First-principles data

single-layer WSe2 nanosheet, one impact of a neutral 25 eV Ar atom, θ = 0°, impact point 0.1 Å from the topmost W, trajectory 1.84 Å and 1.87 Å from two uppermost Se atoms, T = 0 K, depth measured downward from the host's top atom, negative above it
functional: r2SCAN molecular dynamics
remark: one trajectory, not a mean
kinetic energy of the slab (at 154.6 fs): 10.39 eV
kinetic energy of the slab (at 283.2 fs): 3.90 eV

structurally reorganized variant of NH2- and NH-bearing amorphous Si3N4, one impact of a neutral 35 eV Ar atom, 0° off-normal, 0 K slab, initial line of flight 1.12 Å from N (z = 4.2 Å) and 0.41 Å from Si (z = 5.2 Å), depth z positive into the slab from the outermost host atom
functional: r2SCAN molecular dynamics
remark: one trajectory, not a mean; a learned potential made the glass
kinetic energy of the slab (at 256.9 fs): 9.46 eV
kinetic energy of the slab (at 297.4 fs): 7.30 eV

clean Cu(111), one impact of a neutral 75 eV Ar atom, normal incidence, aimed 0.1 Å from the center of the widest gap in the top layer, impact parameters 1.36 and 1.47 Å to two top-layer Cu atoms, slab temperature 0 K, depth measured from the topmost host atom (negative above it)
functional: r2SCAN molecular dynamics
remark: one trajectory, not a mean
kinetic energy of the slab (at 345.6 fs): 11.00 eV
kinetic energy of the slab (at 387.5 fs): 10.62 eV

Si0.5Ge0.5(100)-(2×1), with one H on each dimer atom, one impact of a neutral 25 eV Ar atom, incident along the normal, aimed at a point 0.1 Å from the highest Si atom, on a line that passes 0.50 Å from H 1.4 Å above the top and 0.10 Å from Si at the top, slab at 0 K, depths below the host's highest atom, negative above it
functional: r2SCAN molecular dynamics
remark: one trajectory, not a mean
kinetic energy of the slab (at 1.2 fs): 0.00 eV
kinetic energy of the slab (at 7.1 fs): 0.00 eV
kinetic energy of the slab (at 13.1 fs): 0.09 eV
kinetic energy of the slab (at 18.9 fs): 1.37 eV
kinetic energy of the slab (at 25.5 fs): 2.41 eV
kinetic energy of the slab (at 32.5 fs): 5.85 eV

F/Si(100)-(2×1) (two F per dimer, one on each atom), one impact of a neutral 50 eV Ar atom, incidence angle 0° from the normal, aiming point displaced 0.1 Å from the centre of the widest gap between the outermost atoms, closest approach of the incident line 1.89 Å to Si 1.2 Å down and 0.15 Å to Si 2.5 Å down from the top, substrate temperature 0 K, depths taken below the uppermost host atom, with negative values above it
functional: r2SCAN molecular dynamics
remark: one trajectory, not a mean
kinetic energy of the slab (at 0.8 fs): 0.00 eV
kinetic energy of the slab (at 5 fs): 0.00 eV
kinetic energy of the slab (at 9.2 fs): 0.00 eV
kinetic energy of the slab (at 13.4 fs): 0.00 eV
kinetic energy of the slab (at 17.6 fs): 0.01 eV
kinetic energy of the slab (at 21.8 fs): 0.03 eV

freestanding monolayer h-BN, one impact of a neutral 35 eV Ar atom, incident along the normal, aimed at a point 0.1 Å from the middle of the widest gap between the top atoms, on a line that passes 1.35 Å from N at the top and 1.38 Å from B at the top, slab at 0 K, depths below the host's highest atom, negative above it
functional: r2SCAN molecular dynamics
remark: one trajectory, not a mean
kinetic energy of the slab (at 1 fs): 0.00 eV
kinetic energy of the slab (at 6 fs): 0.00 eV
kinetic energy of the slab (at 11.1 fs): 0.04 eV
kinetic energy of the slab (at 16.6 fs): 1.15 eV
kinetic energy of the slab (at 19.2 fs): 3.15 eV
kinetic energy of the slab (at 26.3 fs): 11.19 eV

hydroxylated (-111) surface of monoclinic HfO2, with 2.3 terminal and 2.3 bridging OH per nm², after 3.1 OH per nm² have been exchanged for Cl, one impact of a neutral 25 eV Ar atom, 0° off-normal, 0 K slab, initial line of flight 0.33 Å from Hf (z = 1.4 Å) and 1.66 Å from O (z = 0.9 Å), depth z positive into the slab from the outermost host atom
functional: r2SCAN molecular dynamics
remark: one trajectory, not a mean
kinetic energy of the slab (at 132.5 fs): 5.87 eV
kinetic energy of the slab (at 254 fs): 5.81 eV

amorphous SiO2 with 4.1 Si-CH3 per nm², one impact of a neutral 25 eV Ar atom, incident along the normal, on a line that passes 0.98 Å from H 1.2 Å above the top and 1.54 Å from H 1.4 Å above the top, slab at 0 K, depths below the host's highest atom, negative above it
functional: r2SCAN molecular dynamics
remark: the total energy wasn't well conserved; one trajectory, not a mean; a learned potential made the glass
kinetic energy of the slab (at 45.2 fs): 8.79 eV
kinetic energy of the slab (at 47.5 fs): 8.20 eV
kinetic energy of the slab (at 124 fs): 8.32 eV
kinetic energy of the slab (at 255.5 fs): 8.19 eV
kinetic energy of the slab (at 389.3 fs): 6.96 eV
kinetic energy of the slab (at 567.9 fs): 5.13 eV

(100) face of MgO with no adsorbed species, one impact of a neutral 50 eV Ar atom, at normal incidence, trajectory 0.62 Å from an outermost O and 1.48 Å from an outermost Mg, 0 K substrate, depths referenced to the uppermost host atom, positive downward, negative above it
functional: r2SCAN molecular dynamics
remark: one trajectory, not a mean
kinetic energy of the slab (at 0.8 fs): 0.00 eV
kinetic energy of the slab (at 5 fs): 0.00 eV
kinetic energy of the slab (at 9.2 fs): 0.00 eV
kinetic energy of the slab (at 13.4 fs): 0.11 eV
kinetic energy of the slab (at 18 fs): 2.88 eV
kinetic energy of the slab (at 20.1 fs): 6.80 eV

(2×1) O overlayer of 0.5 ML coverage on Mo(110), O in threefold hollows, one impact of a neutral 15 eV Ar atom, incident along the normal, on a line that passes 0.97 Å from Mo 0.1 Å below the top and 1.70 Å from Mo at the top, slab at 0 K, depths below the host's highest atom, negative above it
functional: r2SCAN molecular dynamics
remark: one trajectory, not a mean
kinetic energy of the slab (at 1.3 fs): 0.00 eV
kinetic energy of the slab (at 8.9 fs): 0.00 eV
kinetic energy of the slab (at 16.6 fs): 0.00 eV
kinetic energy of the slab (at 24.4 fs): 0.02 eV
kinetic energy of the slab (at 33 fs): 0.44 eV
kinetic energy of the slab (at 37.4 fs): 1.85 eV